At the harmonic transition-state theory on r2SCAN+rVV10//rev-vdW-DF2 level, the elementary step Rh(acac)3* → Rh(CH3C(O)CHC(CH2)O)(acac)2* + H* on Rh(211) with 5.6 O nm⁻² preadsorbed (1.78 nm² cell, acac: acetylacetonate) (remark: the same calculation in rev-vdW-DF2 missed its lab check on clean surfaces' barriers; any barrier to entering the layer is left out; the slab's lower magnetic state isn't used; may be too fast, as any rise to the separated fragments isn't counted) shows a log10 of the reaction probability per collision from the gas (300 °C, if the layer doesn't block it) of 0.0.
According to harmonic transition-state theory on rev-vdW-DF2, the reaction Al(C2H5)3* → Al(C2H5)2* + C2H5* on Al-terminated γ-TiAl(110) precovered with 17.5 F per nm² (1.37 nm² cell) (remark: this method missed its lab check on clean surfaces' barriers; the layer has a lower arrangement that the search missed; the barrier may be too high, as the path starts above the reactants' lowest state; the surface itself rearranges; the search may have missed a lower arrangement of the layer; may include a further rebuilding of the surface; any barrier to entering the layer is left out; may be too fast, as any rise to the separated fragments isn't counted) has a log10 of the reaction probability per collision from the gas (300 °C, if the layer doesn't block it) of -4.4.